Simulation summary

Ru(cymene)(chd) adsorbed on Ru(10-15) precovered with 11.8 H per nm², 1.69 nm² cell, chd: 1,3-cyclohexadiene, cymene: p-cymene; optB88-vdW//rev-vdW-DF2 (remark: the same calculation in rev-vdW-DF2 missed its lab check on clean surfaces; an adsorbate's ring lies on the surface, and has nearly left its metal; an adsorbed state may be short-lived; it may split as it lands); adsorption energy (negative values indicate binding): -3.18 eV; adsorption energy penalty vs. the clean surface (positive = weaker binding): 2.32 eV
CH4 adsorbed on amorphous Ta2O5 with 4.7 OH per nm², coverage 0.79 per nm², intact; rev-vdW-DF2//r2SCAN+rVV10 (remark: not checked against measurements; one small patch, and a learned potential made the glass; the surface is metastable, as it has a lower form); E<sub>ads</sub> (negative for stable adsorption): -0.21 eV
MoF<sub>6</sub> adsorption complex on an isolated two-dimensional WS<sub>2</sub> single layer, undissociated, 0.72 molecules/nm²; HSE06-D3//r2SCAN+rVV10 (remark: not checked against measurements; the gap nearly closes, so it's sensitive to the cell and method); E<sub>ads</sub> (negative for stable adsorption): -0.46 eV
tBuNH2 adsorbed on Si(111), with one H on each top Si atom, undissociated, 0.87 molecules/nm²; rev-vdW-DF2//r2SCAN+rVV10 (remark: not checked against measurements); E<sub>ads</sub> (negative for stable adsorption): -0.26 eV
HCOOH adsorbed on Mo(321) precovered with 5.4 I per nm², 1.11 nm² cell; RPBE//rev-vdW-DF2 (remark: the same calculation in rev-vdW-DF2 missed its lab check on clean surfaces; the layer rearranges into a higher form than its reference, and a lower one may exist); adsorption energy (negative values indicate binding): 0.76 eV; adsorption energy penalty vs. the clean surface (positive = weaker binding): 1.83 eV
TiCpCl3 adsorbed on Al-terminated Al3Ti(110) precovered with 7.1 CH3 per nm², 1.4 nm² cell; optB88-vdW//rev-vdW-DF2 (remark: the same calculation in rev-vdW-DF2 missed its lab check on clean surfaces; an adsorbed state may be short-lived; the layer has a lower arrangement that the search missed; the layer is metastable); adsorption energy (negative values indicate binding): -0.63 eV
Si<sub>2</sub>H<sub>6</sub> adsorbed on a silicon-terminated TaSi<sub>2</sub>(10-12) slab precovered with 7.9 bromine atoms per nm², supercell area of 1.53 nm²; r2SCAN+rVV10//rev-vdW-DF2 (remark: the same calculation in rev-vdW-DF2 missed its lab check on clean surfaces; the surface itself rearranges; it may split as it lands; the layer has a lower arrangement that the search missed; may include a further rebuilding of the surface); adsorption energy (negative values indicate binding): -0.30 eV
MoOBr adsorbed on a silicon-terminated Mo<sub>3</sub>Si(110) slab precovered with 8.9 oxygen atoms per nm², supercell area of 1.35 nm²; RPBE//rev-vdW-DF2 (remark: the same calculation in rev-vdW-DF2 missed its lab check on clean surfaces; the surface itself rearranges; the layer has a lower arrangement that the search missed); adsorption energy (negative values indicate binding): -3.48 eV